First-principles data

Crystal & Space group & System & Functional & Density of states within about 0.4 eV of the Fermi level [states/eV per atom] \\
\hline
Zr3Cu4Si4 & C2/m & Hf substituting for Zr (12-fold site), 1 in 9 & r²SCAN & 0.395 \\